{"compound": "a-Si3N4 with 4.3 NH2/nm² and 4.3 NH/nm²", "system": "MoCl5 adsorbed on a full inhibitor layer of acetylacetone (enol) (bound by Hacac + NH2* → C5H7O2* + NH3; 3.4 per nm²), cell footprint 1.16 nm²", "method": "r²SCAN+rVV10", "remark": "one patch of a glass that a learned potential made; the slab has a lower form", "nearest-neighbor distance from the molecule's Mo to inhibitor O [Å]": 2.01, "height of the precursor Mo atom above the topmost heavy atom of the undisturbed layer [Å]": 1.5, "total Bader charge of the adsorbed molecule [e]": -0.25}